We ran r2SCAN+U on MgMnO3 (Pnma, #62) (calculated at 300 K) and found that its lattice thermal conductivity κL in the a direction is 6.9 W/(m K), its lattice thermal conductivity along the b axis is 8.1 W/(m K) and its lattice thermal conductivity κl in the c direction is 6.6 W/(m K).
We ran r²SCAN on CaAlAsO (P63mc) (at 300 K) and found that its lattice thermal conductivity is 9.4 W/(m K), its isotope-pure lattice thermal conductivity (LTC) is 9.5 W/(m K), its lattice thermal conductivity κL for 100 nm grains is 6.2 W/(m K), its lattice heat diffusivity is 5.0 mm²/s, its CV is 1.89 MJ/(m³ K) and its anharmonic phonon linewidth as a percentage of phonon frequency (weighted by heat capacity) is 1.2.
When zinc sulphide (P3m1, #156) (calculated at 600 K) is calculated with r²SCAN, the lattice thermal conductivity κL in the a direction is 13 W/(m K), the lattice thermal conductivity along the b axis is 13 W/(m K) and the lattice thermal conductivity κl in the c direction is 11 W/(m K).
When GaCrV3Se8 (R3m) (at 600 K) is calculated with r²SCAN, the lattice thermal conductivity κL in the a direction is 2.9 W/(m K), the lattice thermal conductivity along the b axis is 2.9 W/(m K) and the lattice thermal conductivity κl in the c direction is 2.9 W/(m K).
When BeSb2Si (I-42d, #122) (calculated at 300 K) is calculated with r2SCAN+rVV10, the lattice thermal conductivity κL in the a direction is 82 W/(m K), the lattice thermal conductivity along the b axis is 82 W/(m K) and the lattice thermal conductivity κl in the c direction is 77 W/(m K).
When Ba3P3Sn (P21/c, #14) (calculated at 300 K) is calculated with r2SCAN+rVV10, the lattice thermal conductivity κL in the a direction is 0.70 W/(m K), the lattice thermal conductivity along the b axis is 0.69 W/(m K) and the lattice thermal conductivity κl in the c direction is 0.90 W/(m K).
We ran r²SCAN on Al2GaP3 (Cc, #9) (calculated at 600 K) and found that its lattice thermal conductivity is 17 W/(m K), its isotope-pure lattice thermal conductivity (LTC) is 17 W/(m K), its lattice thermal conductivity κL for 100 nm grains is 7.3 W/(m K), its lattice heat diffusivity is 8.6 mm²/s, its CV is 1.93 MJ/(m³ K) and its anharmonic phonon linewidth as a percentage of phonon frequency (weighted by heat capacity) is 0.97.
We ran r²SCAN on iron germanium sulfide (Pnma, #62) (calculated at 600 K) and found that its lattice thermal conductivity κL in the a direction is 0.94 W/(m K), its lattice thermal conductivity along the b axis is 1.3 W/(m K) and its lattice thermal conductivity κl in the c direction is 1.6 W/(m K).
We ran r²SCAN on Mg3SiO4F2 (Pnma) (at 300 K) and found that its lattice thermal conductivity κL in the a direction is 8.3 W/(m K), its lattice thermal conductivity along the b axis is 9.0 W/(m K) and its lattice thermal conductivity κl in the c direction is 10 W/(m K).
We ran r²SCAN on As2Cu3K3 (R-3m, #166) (calculated at 300 K) and found that its lattice thermal conductivity is 0.66 W/(m K), its isotope-pure lattice thermal conductivity (LTC) is 0.66 W/(m K), its lattice thermal conductivity κL for 100 nm grains is 0.58 W/(m K), its lattice heat diffusivity is 0.40 mm²/s, its CV is 1.63 MJ/(m³ K) and its anharmonic phonon linewidth as a percentage of phonon frequency (weighted by heat capacity) is 7.8.
When albite (AlNaO8Si3) (calculated at 300 K) is calculated with r²SCAN, the lattice thermal conductivity is 1.9 W/(m K), the isotope-pure lattice thermal conductivity (LTC) is 1.9 W/(m K), the lattice thermal conductivity κL for 100 nm grains is 1.7 W/(m K), the lattice heat diffusivity is 0.93 mm²/s, the CV is 2.05 MJ/(m³ K) and the anharmonic phonon linewidth as a percentage of phonon frequency (weighted by heat capacity) is 4.8. In the lab, it shows a thermal conductivity of 2.2 W/(m K) (albite).
When Bi2INdO4 (P4/mmm, #123) (calculated at 600 K) is calculated with r²SCAN, the lattice thermal conductivity κL in the a direction is 3.4 W/(m K), the lattice thermal conductivity along the b axis is 3.4 W/(m K) and the lattice thermal conductivity κl in the c direction is 0.80 W/(m K).